Task: estimate the HSE result for the silicon–magnesium complex (SiAl–MgAl) in alpha-Al2O3 (in its lowest form at each charge) (remark: its two charges lie on unlike sites or axes; not checked against measurements).
Answer: (0/+1) charge transition level above the VBM 0.35 eV, pressure coefficient of ε(+1/0) − E_V -11 meV/GPa and pressure coefficient of the depth of the (+1/0) charge transition level below the conduction band edge 62 meV/GPa

Q: What does rev-vdW-DF2 give for dissociation of adsorbed cyclo[C(CH2CH3)CH2CH2CH2CH2] into cyclo[C(CH2CH3)CH2CH2CH2CH]* and H* on Co/Si-terminated CoSi2(110) (remark: this method missed its lab check)?
A: The forward activation barrier from the adsorbed reactant is 0.61 eV.

Q: What does r2SCAN+rVV10 give for a freestanding HfO2 membrane with (-111) faces and 6 cation layers, derived from the monoclinic P21/c polymorph (bare, doped with 2 Gd for Hf and 1 O vacancy per 44 Å² cell, dopants in the outermost cation layer) (remark: not checked against measurements)?
A: The average bond-vector change from doping in cation layer 1, counting from the doped side is 0.47 angstrom, the average bond-vector change from doping in cation layer 2, counting from the doped side is 0.08 angstrom, the average bond-vector change from doping in cation layer 3, counting from the doped side is 0.02 angstrom, the average bond-vector change from doping in cation layer 4, counting from the doped side is 0.01 angstrom, the average bond-vector change from doping in cation layer 5, counting from the doped side is 0.01 angstrom and the average bond-vector change from doping in cation layer 6, counting from the doped side is 0.01 angstrom.

Q: What does ωB97M-V/SMD//B3LYP-D4 give for Si-Si bond cleavage in Si(OH)3-SiH(SiH3)2 (a cluster model of silicon) by HF in aqueous solution (3 further explicit waters, etchant at 1 mol/L, associative path) (remark: this method missed its lab check)?
A: The overall free-energy barrier ΔG‡ (25 °C, largest climb from the reactants or any earlier minimum) is 60.9 kJ mol⁻¹, the log₁₀(k_TST/s⁻¹) per bond (25 °C, [etchant] = 1 M) is 2.1 and the log10 of the dilute-limit bimolecular TST rate constant per bond in M⁻¹ s⁻¹ at 25 °C is 2.1.

Task: estimate the r²SCAN result for a freestanding [001]-oriented nanowire, 0.92 nm in diameter, of HfSi2 (Cmcm, orthorhombic) (15 atoms per repeat, as Hf5Si10) (remark: partly reconstructed from the ideal cut; magnetic here, unlike the bulk, perhaps spuriously).
Answer: largest atomic moment, m_max 0.35 Bohr magnetons, min. on-site moment μ_min (negative if antiparallel to μ_max) -0.01 Bohr magnetons and Σμ_i over all atoms in the 15-atom cell 0.51 Bohr magnetons

Task: estimate the rev-vdW-DF2 result for the band of the Mo-Cl stretch of Cl bonded to Mo (mixed with the La-O stretch of O bonded to La and Mo; one mode per cell) at the reacting site after the step MoO2Cl2 → MoO2Cl* + Cl* on bare hexagonal-structure La2O3(0001) slab (1.2 nm² cell) (remark: not checked against measurements; the product may have lower forms).
Answer: out-of-plane IR intensity per cell 10 km/mol

Q: What does r²SCAN give for an O atom (neighbours Ga at 1.82 Å (which has 4 O), Ga at 1.85 Å (4 O), Ga at 1.91 Å (4 O); 2.44 Å from the defect) at an O vacancy (charge +2; the missing O was bonded to 3 Ga; nearest metals Ga at 2.1 Å, Ga at 2.4 Å, Ga at 3.0 Å, Ga at 3.1 Å and Ga at 3.6 Å) in amorphous oxide of In and Ga in the atomic ratio 1:5 (remark: not checked against measurements; a learned potential made the glass; includes a lasting rearrangement of the glass; without the cell's charged background, about 0.2 eV higher per unit of positive charge; with the core hole its sign may differ)?
A: The ΔE_B(O 1s, initial state) with respect to the pristine-film O average is 0.65 eV and the change in the atom's initial-state O 1s binding energy on introducing the defect is 0.76 eV.

Q: What does ωB97M-V//ωB97X-D3(BJ) give for the gas-phase dissociative ionization e⁻ + Pd(MeCp)(allyl) → Pd(allyl) + MeCp⁺ + 2 e⁻ (remark: not checked against measurements; a ground state's spin is unsure)?
A: The reaction threshold energy from thermochemistry at 0 K is 10.98 eV.

Task: estimate the DD-PBE0 on HSE06 geometries result for the calcium–boron complex (CaGa–BGa) in wurtzite GaN (charge 0, spin 1/2, about Cs symmetry, nucleus: Ga with 4 N at 1.88 to 1.96 Å, 1.96 Å from the atom with the most spin, mean of 2 alike) (remark: the isotropic part lacks core polarization).
Answer: ⁶⁹Ga isotropic hyperfine coupling -93.8 MHz and b(⁶⁹Ga) (axial hf term, A∥ = a + 2b) -1.12 MHz

Task: estimate the PBEsol ΔSCF on r2SCAN+rVV10 geometries result for a surface W atom (bonded to O and 10 W, and to O and Ru of the adsorbate; 1.2 Å below the adsorbate-free surface's top heavy atom) beside reacted RuO4 (split into O2Ru (on W) and 2 × O (on W)) on W(110), with half a layer of O in threefold hollows (2×1) (coverage 0.88 per nm²) (remark: its lab check passed, but had no case like this; other products may be lower).
Answer: W 4f7/2 core-level binding energy (CLBE, Fermi-level reference, aligned to one measured peak) 31.58 eV and tungsten 4f7/2 core-electron binding energy shift (ΔCEBE) from the same level in the substrate 0.19 eV

Q: What does PBEsol on HSE06 geometries give for F on O's site next to In on Sn's site in rutile SnO2 (P42/mnm) (charge +1, spin 1/2, about Cs symmetry, nucleus: Sn with 6 O at 2.04 to 2.09 Å, 4.79 Å from the atom with the most spin, mean of 2 alike) (remark: the isotropic part lacks core polarization)?
A: The Fermi contact term of the ¹¹⁹Sn hyperfine interaction is 25.8 MHz and the anisotropic ¹¹⁹Sn hyperfine coupling constant b (A∥ = a + 2b) is -0.20 MHz.

Task: estimate the LAK on r2SCAN geometries result for an O atom (bonded to 1 Ga and 3 Zn; 3.16 Å from the defect) at an O vacancy (charge +2; the missing O was bonded to 2 Ga and 1 Zn; nearest metals Ga at 2.0 Å, Zn at 2.5 Å, Zn at 3.1 Å, Ga at 3.2 Å and Zn at 3.4 Å) in a-In–Ga–Zn–O with cation ratio In:Ga:Zn = 1:3:6 (remark: such values missed their lab check; a learned potential made the glass; includes a lasting rearrangement of the glass).
Answer: C_Q (e²qQ/h) of ¹⁷O 3.40 MHz